Calculated properties

| Compound | System | Functional | Remark | E_b(H) referenced to H interstitial 6.0 Å inside a-InGaZnO4, bound > 0, E_F = E_V of a-InGaZnO4 [eV] | Binding energy of H relative to interstitial H at 6.0 Å into the amorphous InGaZnO4, positive for bound, E_F at the a-InGaZnO4 midgap [eV] | Binding energy (positive if bound) relative to interstitial H 6.0 Å into the amorphous InGaZnO4, Fermi level at the CBM of amorphous InGaZnO4 [eV] |
|---|---|---|---|---|---|---|
| Ge_Ga-H complex near the a-SiO2/a-InGaZnO4 interface | within non-crystalline InGaZnO4, 2.5 Å from interface no. 1 | HSE06 | one site in one model; not checked against measurements | -0.32 | -0.32 | -0.32 |